Simulation summary

self-diffusion along the Σ9 (221)[1$\bar{1}$0] symmetric tilt GB in fcc Au; GGA-PBEsol (remark: the same calculation in r2SCAN missed its lab check); formation energy of the Au vacancy 0.55 eV; formation energy of the Au self-interstitial 0.91 eV